YAl$_3$N$_4$ (Cm, No. 8), Ni$_{i}$ defect, alloy with an ordered atomic arrangement / DD-RSH-CAM (remark: a lower state may be missing; less sure for a partly filled d or f shell; this method missed its lab check) / double donor level (2+/+) above E$_v$ 2.45 eV / double donor level (2+/+) below E$_c$ 1.82 eV / donor level (+/0) above E$_v$ 3.71 eV / donor ionization energy (+/0) 0.56 eV
gaseous ReO3(NEtMe) / PBE0-D3(BJ) / μ 5.28 D / highest occupied molecular orbital eigenvalue, ε$_{HOMO}$ -7.82 eV / calculated HOMO–LUMO gap 5.28 eV / zero point energy 317.4 kJ/mol / entropy at 298 K and standard pressure 426 J/(mol K) / harmonic IR peak position of the most intense band 1006 cm-1
single rhodium adatom on the (111) surface of TiN with a full monolayer of oxygen where the next nitrogen layer would be / rev-vdW-DF2 (remark: the same calculation in r2SCAN+rVV10 missed its lab check on metal adatoms; an idealized termination) / ΔE$_{ads}$ from the free atom (negative = exothermic) -2.785 eV
fluorinated alpha-Al$_2$O$_3$(0001) with 15.3 × 10¹⁴ bridging F atoms/cm², surface F atom (bonded to O of the adsorbate; 1.4 Å above the adsorbate-free surface's top heavy atom) beside reacted atomic O (turned into FO (with F from the slab, on Al)), areal coverage of 0.73 per square nanometer / r2SCAN ΔSCF on r2SCAN+rVV10 geometries (remark: its lab check passed, but had no case like this; other products may be lower; less sure, as electrons probably drifted into a level that the hole pulls down) / binding energy E$_b$ of the fluorine 1s level with respect to the vacuum level of the surface without adsorbates (calibrated to one measured line) 692.79 eV
Ir(111) surface with a 1/4 ML (2×2) oxygen overlayer in fcc hollow sites, C atom (in C5MoO5; bonded to O and Mo; C-O 1.13 Å, C-Mo 2.08 Å) of reacted Mo(CO)6 (split into C5MoO5 (on Ir and O) and CO (on Ir)), areal coverage of 0.98 per square nanometer / PBEsol ΔSCF on r2SCAN+rVV10 geometries (remark: its lab check passed, but had no case like this; other products may be lower) / C 1s core-level binding energy (CLBE, Fermi-level reference, aligned to one measured peak) 285.93 eV
Al(Me-amd)I2 on the Al/Co-terminated CoAl(110) surface, Me-amd: N,N'-dimethylacetamidinate / rev-vdW-DF2 (remark: an adsorbate has partly split) / adsorption-induced change in zero-point energy 0 eV / q$_{Bader}$(ads) 0.21 e / work-function difference between the surface with and without the adsorbate, one adsorbate per 0.91 nm² -1.79 eV / upper end of the adsorbate's harmonic vibrational spectrum 3056 cm-1
silicon replacing ruthenium at a Σ5 (210)[001] symmetrical tilt boundary in CsCl-structured RuAl, solute coverage of 0.84 nm⁻² / DFT (PBEsol) (remark: not checked against measurements) / segregation energy from the same sort of site in bulk RuAl (negative if bound) at the most stable site -2.34 eV
zinc-blende GaSb (F-43m), C on Ga's site, charge +1, no free-carrier scattering, 1e20 defects/cm³ / PBEsol (partly with r2SCAN force constants) + T-matrix and Boltzmann transport (remark: the same calculation in r2SCAN missed its lab check on dopants that give free carriers; the defect's scattering is probably a little low; the host's gap nearly or wholly closes in this functional; sensitive to a small gap between the defect's levels) / k$_L$ (T = 200 K) 30.2 W/mK / k$_L$ (T = 400 K) 15.4 W/mK / k$_L$ (T = 600 K) 9.91 W/mK
gaseous COBr2⁺, doublet, in loosely held pieces, cation of: carbonyl bromide / ωB97X-D3(BJ) / zero-point energy 0.245 eV
a-InGaZnO$_4$, O atom (bonded to 1 In, 1 Ga and 2 Zn; 2.97 Å from the defect) at interstitial H (charge -1; as H on metal; nearest metals Ga at 1.7 Å, Zn at 1.7 Å, Ga at 3.0 Å, In at 3.3 Å and Ga at 3.4 Å) / r2SCAN meta-GGA (remark: not checked against measurements; a learned potential made the glass; the structure isn't a minimum in HSE06; usually not the lowest form at this charge; without the cell's charged background, about 0.2 eV higher per unit of positive charge; with the core hole its sign may differ) / initial-state O 1s core-level binding energy shift relative to the O average in the defect-free film 0.13 eV / initial-state O 1s core-level binding energy shift relative to the same atom in the defect-free structure -0.09 eV
gaseous ScCl3(OMe2) / PBE0-D3(BJ) / μ 6.31 D / highest occupied molecular orbital eigenvalue, ε$_{HOMO}$ -8.57 eV / calculated HOMO–LUMO gap 7.02 eV / zero point energy 225.5 kJ/mol / entropy at 298 K and standard pressure 450 J/(mol K) / harmonic IR peak position of the most intense band 454 cm-1
reaction AlH2(hfac)* → AlH(hfac)* + H* on Rh(111), hfac: hexafluoroacetylacetonate / harmonic transition-state theory on r2SCAN+rVV10//rev-vdW-DF2 (remark: the same calculation in rev-vdW-DF2 missed its lab check on barriers; the barrier may be too low, as DFT didn't follow the whole path; the slab's lower magnetic state isn't used) / base-10 logarithm of the forward reaction rate constant in s⁻¹ at 200 °C 13.0 / base-10 logarithm of the forward reaction rate constant in s⁻¹ at 300 °C 13.0 / base-10 logarithm of the forward reaction rate constant in s⁻¹ at 400 °C 13.0 / log10 of the reverse reaction rate per site in s⁻¹ at unit coverages and 300 °C 6.1 / reactive sticking coefficient at 300 °C (log10) 0.0
the aqueous cleavage of the Si-N bond of Si(OH)3-N(SiH3)2 (a cluster model of silicon nitride) by water (helped by H2PO4⁻), 3 further explicit waters, etchant at 1 mol/L, associative path / ωB97M-V/C-PCM//B3LYP-D4 (remark: this method missed its lab check; in ωB97M-V/SMD it lies below a neighboring minimum, so is no barrier from that side) / Gibbs free energy of TS2 (Si–N bond cleavage with H transfer) relative to the separated reactants at 25 °C 61.6 kJ/mol
tungsten monocarbide (P-6m2, No. 187), B randomly substituted for C, 2.9 defects per 100 lattice sites, i.e. 6% of the C sublattice / r2SCAN on PBEsol geometries / density of states at the Fermi level 0.19 states/(eV atom)
clean Cu(111), reaction triazole → C2H2N3* + H* (by C-H scission; triazole = 1,2,4-triazole), slab cell with a surface area of 0.88 nm² / RPBE//r2SCAN+rVV10 (remark: r2SCAN+rVV10 missed its lab check on barriers) / surface reaction barrier starting from the adsorbed state 1.45 eV / transition-state energy relative to the separated reactants 1.40 eV
gas-phase dissociative electron attachment e⁻ + Si(allyl)Me3 → Si(allyl)Me2⁻ (rearranged) + CH3 / CCSD(T)//ωB97X-D3(BJ) (remark: not checked against measurements) / thermochemical reaction threshold ΔE(0 K) 2.82 eV
3C-carborundum, C$_{i}$ defect, 3C polytype, charge +1, spin 1/2, about D2 symmetry, nucleus: Si with 4 C at 1.86 to 1.89 Å, 4.4 Å from the atom with the most spin, mean of 4 alike / DD-PBE0 on HSE06 geometries / atomic spin population (Voronoi partitioning) 0.010 electrons
gaseous MoH2⁺, sextet, rearranged, cation of: molybdenum dihydride / ωB97X-D3(BJ) / zero-point energy 0.363 eV
the gas-phase reaction MgCl(OSiMe3) → MgCl + OSiMe3 / a collision-limit estimate on ωB97M(2)//PBE0-D3(BJ) (remark: not checked against measurements) / log10 of the upper-bound first-order rate constant (s⁻¹) in the high-pressure limit at 200 °C -33.2 / log10 of the upper-bound first-order rate constant (s⁻¹) in the high-pressure limit at 300 °C -24.2 / log10 of the upper-bound first-order rate constant (s⁻¹) in the high-pressure limit at 400 °C -17.8
clean Ru(0001), reaction Hf(OtBu)4 → C16H35HfO4* + H* (by C-H scission; Hf(OtBu)4 = tetrakis(tert-butoxo)hafnium) at a full inhibitor layer of trimethoxy(propyl)silane (bound by Si(nPr)(OMe)3 → SiC6H15O3* + ½ H2; 1.9 per nm²), 1.57 nm² periodic slab, gas held at 10 Pa / transition-state theory on rev-vdW-DF2//r2SCAN+rVV10 (remark: not checked against measurements; an unconfirmed saddle; the inhibitors move aside, over an unknown barrier; with estimated vibrations) / k$_B$ T² d ln k/dT for the reaction from the adsorbed state at 250 °C 1.29 eV / log10 k$_{fwd}$ (k$_{fwd}$ in s⁻¹, adsorbed reactant) at 250 °C -1.1 / log10(k_−1/s⁻¹) for the reverse step at 250 °C 7.2 / log10 of the probability of reaction per gas-surface collision at 250 °C -15.1
W(110) with 3.5 F/nm² on the terrace, etch step *WO2 + *F → WO2F(g) (the W is an adatom, and takes F from the terrace), A = 1.13 nm² per surface cell / RPBE//r2SCAN+rVV10 (remark: not checked against measurements; a higher saddle may lie on the way; the open-shell product is less sure) / E$_a$,overall (largest rise from any state to a later one, incl. desorption) 3.80 eV
bare silicon (001) surface with a 2×1 reconstruction, band of the symmetric stretch of H bonded to two Si (one mode per cell) at the reacting site after the step Si2H6(g) → Si2H5* + H* (at the two atoms of one dimer (bare Si and bare Si)), A$_{cell}$ = 2.4 nm² / DFT (PBEsol) (remark: not checked against measurements; the product may have lower forms; rough, from few k-points) / total in-plane IR intensity per cell (both components added) 42 km/mol
Sc$_3$P$_2$ (Pnma, No. 62), r²SCAN geometry, b < a < c setting / LAK / areal ballistic conductance for transport normal to the (001) plane 0.158 ×10¹⁵ S/m² / areal ballistic conductance for transport normal to the (100) plane 0.157 ×10¹⁵ S/m² / areal ballistic conductance for transport normal to the (010) plane 0.361 ×10¹⁵ S/m² / areal ballistic conductance for transport normal to the (110) plane 0.328 ×10¹⁵ S/m² / areal ballistic conductance for transport normal to the (101) plane 0.165 ×10¹⁵ S/m² / areal ballistic conductance for transport normal to the (011) plane 0.353 ×10¹⁵ S/m²
MgO (Fm-3m), Cr on Mg's site, charge +1, 3 unpaired electrons, no free-carrier scattering / PBEsol (partly with r2SCAN force constants) + T-matrix and Boltzmann transport (remark: the same calculation in r2SCAN missed its lab check on dopants that give free carriers; the defect's scattering is probably a little low; leaves out scattering by the defect's spin or reorientation) / lattice thermal conductivity at 300 K for a defect concentration of 1 × 10¹⁷ cm⁻³ 54.2 W/mK / phonon heat conductivity for 1 × 10¹⁸ defects per cubic centimetre at 300 K 54.2 W/mK / phonon thermal conductivity at 300 K and a defect density of 1 × 10¹⁹ cm⁻³ 53.5 W/mK / phonon thermal conductivity at 300 K and a defect density of 1 × 10²⁰ cm⁻³ 48.6 W/mK / lattice part of the thermal conductivity at 300 K with 1 × 10²¹ defects per cm³ 31.4 W/mK
gas-phase dissociative electron attachment e⁻ + Sn(CH2tBu)Cl3 → Sn(CH2tBu)Cl2 + Cl⁻ / B2GP-PLYP-D3(BJ)//ωB97X-D3(BJ) (remark: not checked against measurements) / thermochemical reaction threshold ΔE(0 K) 0.19 eV
V_O in a-In-Ga-Zn-O (In:Ga:Zn = 2:3:1), 174-atom cell, configuration 4 / HISS (remark: a learned potential made the glass; not checked against measurements; corrected for the glass's own relaxation) / +2/0 transition level depth below the conduction band edge, from the global-minimum site of each charge state 0.25 eV
a-Si$_3$N$_4$ with 4.3 NH$_2$/nm² and 4.3 NH/nm², reaction [C2H3O2]* + Mo(cht)(CO)3 → [C2H3O2]Mo(cht)(CO)2* + CO (Mo(cht)(CO)3 = tricarbonyl(cycloheptatriene)molybdenum) at a full inhibitor layer of acetic acid (bound by AcOH + NH2* → C2H3O2* + NH3; 4.3 per nm²), slab cell with a surface area of 1.16 nm² / HSE06-D3(BJ)//r2SCAN+rVV10 (remark: not checked against measurements; its edge-sharing tetrahedra may be unusually reactive; one patch of a glass that a learned potential made; the slab has a lower form) / reaction energy with the products still adsorbed, referenced to the separated reactants 0.56 eV / net reaction energy with reactants and products at infinite separation 0.73 eV
gas-phase bond fission of VO(NH$_2$)$_2$ yielding V(NH$_2$)$_2$ + O / CCSD(T)//ωB97X-D3(BJ) (remark: not checked against measurements; some of this molecule's thresholds have a large triples correction) / ΔE$_{diss}$(0 K) 6.99 eV
orthorhombic (Pca2_1) Hf$_{0.5}$Zr$_{0.5}$O$_2$(001) ferroelectric capacitor with Mo(110) electrodes at zero bias, 8 cation planes thick, ordered alloy, bcc Mo strained to fit the film, abrupt single-domain model, polarization counted from cubic fluorite, with 1/2 O removed and 1/2 F added for each outermost cation at its top interface, polarized toward the top interface / r2SCAN+rVV10 (remark: not checked against measurements) / P$_⊥$(mid-film)/P$_⊥$(bulk) 100 %
gas-phase dissociative electron attachment e⁻ + TaMeCl2 → TaMeCl⁻ + Cl / B2GP-PLYP-D3(BJ)//ωB97X-D3(BJ) (remark: not checked against measurements; a ground state's spin is unsure) / thermochemical reaction threshold ΔE(0 K) 3.94 eV
Pt substituting for N in free-standing single-layer h-BN / rev-vdW-DF2 (remark: depends on the cell's size; not checked against measurements) / formation energy when neutral (from fcc Pt and N2 gas) 6.35 eV
a-SiO$_2$ slab with 4.1 surface OH per nm², reaction [CHO2]* + Ru(EtCp)2 → EtCp* + [CHO2]Ru(EtCp) (Ru(EtCp)2 = bis(ethylcyclopentadienyl)ruthenium) at a full inhibitor layer of HCOOH (bound by HCOOH + OH* → CHO2* + H2O; 4.1 per nm²), slab cell with a surface area of 1.45 nm² / r2SCAN+rVV10 (remark: not checked against measurements; from a constrained structure, not a true saddle; one patch of a glass that a learned potential made; the slab has a lower form) / transition-state energy relative to the separated reactants 2.59 eV / surface reaction barrier starting from the adsorbed state 3.46 eV